| crystal | space group | case | theory | remark | result |
|---|---|---|---|---|---|
| SiO2 on 4H-SiC(11-20) | - | added N atom (bonded to 4 Si at 1.76 to 1.96 Å; 2.3 Å into the 4H-SiC from the interface) at N on C's site with added H (charge +2; 0.5 Å into the 4H-SiC from the interface) in a stack | r2SCAN ΔSCF on HSE06 geometries | atoms' shifts narrowly missed their lab check; one small model of the interface | N 1s CEBE (zero at EV of 4H-SiC, scale calibrated to one measured line) 399.00 eV |
| NiCl2(10-14) | - | ligand transfer Cl* + CH3COOH → CH3COO* + HCl, which hands CH3COO to a top Ni atom (originally bonded to 5 Cl), 1.44 nm² cell | HSE06-D3(BJ)//r2SCAN+rVV10 | r2SCAN+rVV10 missed its lab check on barriers | reaction barrier with respect to the adsorbed reactant 1.24 eV; energy of the TS referenced to the separated reactants 0.28 eV; reverse barrier height referenced to the adsorbed products 0.01 eV; highest overall barrier between any state and a later state, with the desorption step counted 1.33 eV |
| α-quartz SiO2 | P3221 | Zr on Si's site next to a vacancy of Si, net spin 0 μB at charge -2 and 1 μB at charge -3, in a metastable form at charge -2 | DD-r2SCAN | it has rearranged away from the named sites; the same atoms are lower as another defect; a lower electronic state was found; one charge is never the lowest (negative U); an unsure charge correction; one vibration describes it poorly; such values missed their lab check | mean number of phonons emitted (Huang–Rhys factor) on relaxing in charge state -2 from the charge -3 geometry 70; effective phonon energy at charge -2, -2/-3 configuration coordinate 52 meV; mean number of phonons emitted (Huang–Rhys factor) on relaxing in charge state -3 from the charge -2 geometry 300; effective phonon energy at charge -3, -2/-3 configuration coordinate 16 meV |
| hexagonal La₂O₃ | P-3m1 | substitutional nitrogen impurity at the oxygen site next to a substitutional nitrogen impurity at the oxygen site, charge +2, spin 1, on the O site with 6 La at a mean 2.73 Å and the O site with 4 La at a mean 2.39 Å, about Cs symmetry, nucleus: O with 4 La at 2.36 to 2.42 Å, 3.15 Å from the atom with the most spin, mean of 2 alike | r2SCAN on HSE06 geometries | the sign means little, as η is near 1 | ¹⁷O quadrupole coupling constant 0.45 MHz |
| initially bare ZrN(100), after replacing 2.4 N per nm² by 2 O each | - | reaction N(surface) + O2(g) → 2 O(surface) + 1/2 N2(g), 0.84 nm² cell | r2SCAN+rVV10 | not checked against measurements; a rebuilt layer, which a real surface needn't reach | ΔEr averaged over coverage from 0 to this value -6.10 eV |
| vacancy-compensated Sr-doped Pca2₁ HfO₂, Sr on 6.25% of cation sites and vacancies on 3.12% of O sites | - | (001) film, εxx = εyy = 0%, single SQS cell (Hf₃₀Sr₂O₆₂), lowest unconstrained switching pathway found, 32 f.u. switched | HSE06 on r2SCAN+rVV10 geometries | - | computed energy band gap (at the transition state) 5.3 eV |
| anatase TiO₂ | I4₁/amd | substitutional nickel impurity at the titanium site, charge +1, spin 1/2, about Cs symmetry, nucleus: Ti with 6 O at 1.87 to 2.39 Å, 2.39 Å from the atom with the most spin | PBEsol on HSE06 geometries | not checked against measurements; a lower, rearranged state exists | nuclear quadrupole coupling constant CQ of ⁴⁷Ti 28.1 MHz |
| amorphous Si3N4 with 4.3 NH2 and 4.3 NH per nm² | - | band of the antisymmetric C-H stretch of CH3 bonded to N (the highest in wavenumber of 3 such; 2 modes per cell) at the reacting site after the step N-H* + Hf(NMe2)4 → N-Hf(NMe2)3* + HNMe2, 1.2 nm² cell | GGA-PBEsol | one small patch, and a learned potential made the glass; the product may have lower forms | bond length averaged over the stretching bonds 1.103 angstrom |
| cubic GaAs | - | vacancy on the gallium sublattice next to a substitutional sulfur impurity at the arsenic site, charge 0, spin 1, about Cs symmetry, nucleus: As with 4 Ga at 2.45 to 2.47 Å, 4.07 Å from the atom with the most spin, mean of 2 alike | PBEsol on HSE06 geometries | the ground state is unsure; the isotropic part lacks core polarization; in a test radical the isotropic part was over 25% off the all-electron value | isotropic hyperfine coupling to arsenic-75 6.32 MHz; ⁷⁵As anisotropic hyperfine constant b (A∥ = a + 2b) 7.34 MHz |
| diamond cubic Si | Fd-3m | Bi on Si's site next to a vacancy of Si, charge +1, spin 1, about Cs symmetry, nucleus: Si with 4 Si at 2.36 Å, 5.92 Å from the atom with the most spin, mean of 2 alike | HSE | the ground state is unsure; the isotropic part lacks core polarization | ²⁹Si isotropic hyperfine coupling constant -4.61 MHz; ²⁹Si anisotropic hyperfine parameter b (with A∥ = a + 2b) -1.11 MHz |
| amorphous mixed oxide of indium, gallium and zinc in the atomic proportions 2:2:1 | - | O atom (neighbours Ga at 1.85 Å (which has 4 O), Ga at 1.91 Å (5 O), In at 2.27 Å (6 O)), non-defective cell, melt-quench realization 5, spectrum broadened by 1 eV, photon energies calibrated using the experimental ZnO peak | r2SCAN with half a core hole | such values missed their lab check; a learned potential made the glass | O K-edge absorption onset at a cross section of 0.25 Mb 532.59 eV; E_centroid (O K-edge XAS, 528–548 eV) 538.79 eV; position of the 1st of 4 absorption peaks at the O K edge 534.7 eV; energy of the 2nd of 4 peaks in the O K-edge XANES 538.1 eV; O K-edge photoabsorption peak location (no. 3 of 4) 540.4 eV; 4th peak energy in O K-XANES (of 4 peaks) 543.2 eV |
| gas-phase dissociation SbCl2(OSiMe3)⁺ → SbCl(OSiMe3) + Cl⁺ | - | - | ωB97M-V//ωB97X-D3(BJ) | not checked against measurements | dissociation energy at 0 K 7.31 eV |